{"formula": "amorphous silicon yttrium oxynitride (Si₀.₆₁Y₀.₃₉O₀.₆₈₈N₀.₇₄₅)", "xc": "DFT-r2SCAN", "remark": "a learned potential made the glass", "total dielectric constant (electronic + ionic)": 13.1}
{"formula": "amorphous Se₀.₈₁Ge₀.₁₁Te₀.₀₈", "xc": "DFT-r2SCAN", "remark": "a learned potential made the glass", "total dielectric constant (electronic + ionic)": 9.55}
{"formula": "amorphous Te₀.₄₉Se₀.₂₃Ge₀.₂₂As₀.₀₆", "xc": "r²SCAN with HSE06's shift", "remark": "a learned potential made the glass; this method failed a lab check: Tauc gap, between like materials", "calculated Tauc gap [eV]": 0.756}
{"formula": "amorphous Si₀.₅Ba₀.₃₈Ta₀.₁₂O₁.₆₈", "xc": "r²SCAN+rVV10", "remark": "a learned potential made the glass", "gravimetric density [g cm⁻³]": 4.473, "Young modulus [GPa]": 60.4, "mean number of nearest neighbours around a cation": 5.62, "bond length (mean) [Å]": 2.285, "formation energy E_f [eV atom⁻¹]": -3.16}
{"formula": "amorphous silicon aluminum yttrium oxynitride (Si₀.₆₆Al₀.₁₇Y₀.₁₇O₀.₇₅N₀.₇₂)", "xc": "r²SCAN with HSE06's shift", "remark": "a learned potential made the glass", "calculated Tauc gap [eV]": 4.66, "refractive index at 633 nm": 1.895}
{"formula": "amorphous Te₀.₆₄In₀.₂Ge₀.₁₆", "xc": "r²SCAN with HSE06's shift", "remark": "a learned potential made the glass", "refractive index at 1550 nm": 4.207}
{"formula": "amorphous Te₀.₄₂Ge₀.₃₆Se₀.₂₂", "xc": "r²SCAN with HSE06's shift", "remark": "a learned potential made the glass; this method failed a lab check: Tauc gap, between like materials", "calculated Tauc gap [eV]": 0.770}
{"formula": "amorphous Hf₀.₅₂Si₀.₃₇Ta₀.₁₁O₂.₀₆", "xc": "r²SCAN+rVV10", "remark": "a learned potential made the glass", "gravimetric density [g cm⁻³]": 6.397, "Young modulus [GPa]": 97.5, "mean number of nearest neighbours around a cation": 5.30, "bond length (mean) [Å]": 1.944, "formation energy E_f [eV atom⁻¹]": -3.33}
{"formula": "amorphous Zr₀.₈₃Al₀.₁₁La₀.₀₆O₁.₉₂", "xc": "r²SCAN with HSE06's shift", "remark": "a learned potential made the glass", "calculated Tauc gap [eV]": 5.19, "refractive index at 633 nm": 2.148}
{"formula": "amorphous Ti33Nb31Si30Ta6 oxide", "xc": "r²SCAN+rVV10", "remark": "a learned potential made the glass", "gravimetric density [g cm⁻³]": 3.669, "Young modulus [GPa]": 68.4, "mean number of nearest neighbours around a cation": 4.92, "bond length (mean) [Å]": 1.843, "formation energy E_f [eV atom⁻¹]": -3.01}
{"formula": "amorphous S₀.₄₉Te₀.₃₈Ge₀.₁₃", "xc": "r²SCAN with HSE06's shift", "remark": "a learned potential made the glass", "refractive index at 1550 nm": 3.102}
{"formula": "amorphous Sn₀.₄₉Zn₀.₂₆In₀.₁₅Mg₀.₁O₁.₅₇", "xc": "r²SCAN+rVV10", "remark": "a learned potential made the glass", "gravimetric density [g cm⁻³]": 6.206, "Young modulus [GPa]": 120, "mean number of nearest neighbours around a cation": 5.37, "bond length (mean) [Å]": 2.066, "formation energy E_f [eV atom⁻¹]": -1.82}